First-principles data

Calculations on a nanosheet of ZrSnS3Se (Cm, monoclinic) (2 ML) with rVV10 yield a cleavage energy E_cl of 0.37 J/m².